Formula; Symmetry; Theory; Remark; Incompressibility [GPa]
triclinic Ba3SrN4Br2; P1, #1; PET-OMat-S (machine-learned potential); -; 34
tetragonal VCo3Ga4; P4/mmm, #123; HSE; -; 191
trigonal SnPbSi2S6; P312, #149; rVV10; -; 29
tetragonal LaAgZnGa2; I-4m2, #119; GGA-PBEsol; -; 86
tetragonal Ba3LaO4; I4/mmm, #139; MACE-MPA-0 (machine-learned potential); -; 61
rhombohedral CdSbSe3; R-3, #148; DFT-LDA; -; 31
triclinic MgP4O8; P-1, #2; MACE-MPA-0 (machine-learned potential); -; 26
Au3Sn4; C2/m; GGA-PBEsol; -; 84
trigonal GaGeSb; P-3m1, #164; SevenNet-l3i5 (machine-learned potential); -; 41
CaLaAl2Si2; P-3m1; GGA-PBEsol; -; 68
Sc6BCSn2; Fm-3m; DFT-LDA; -; 106
monoclinic Ag4Sn; C2/m, #12; PET-MAD-S 1.6 (machine-learned potential); doubtful; 76
AsSeI; P21/m; rVV10; -; 22
cubic Y3SiC; Pm-3m, #221; MACE-MPA-0 (machine-learned potential); -; 92
Pt2Ag2Zn; I4/mmm; PET-OMat-S (machine-learned potential); -; 140
rhombohedral MoW3Se12; R-3, #148; GFN1-xTB (tight binding); -; 97
MoRh6Sn; P4/mmm; PET-OMAD-S (machine-learned potential); -; 245
rhombohedral SrSnS2; R-3m, #166; GGA-PBEsol; -; 57
monoclinic ScAgSe2; P2/m, #10; PET-OMat-S (machine-learned potential); -; 50
cubic BaCaZnMg; F-43m, #216; PET-OMat-S (machine-learned potential); -; 20
LiLaS2; P-3m1; GGA-PBEsol; -; 38
HgPt3Al8; Pm-3m; DFT-LDA; -; 126
Zn2CdTeO6; R3; GGA-PBEsol; -; 151
orthorhombic Ta3Ru4Al; Cmmm, #65; SevenNet-0 (machine-learned potential); -; 238